Calculated properties

| formula | symmetry | theory | mean distance from the B site to its first shell of neighbours [Å] |
|---|---|---|---|
| monoclinic B4Al2Sb2PN3 | Pm | DFT-PBEsol | 1.773 |
| monoclinic InBNSb | Cm | DFT-PBE | 1.333 |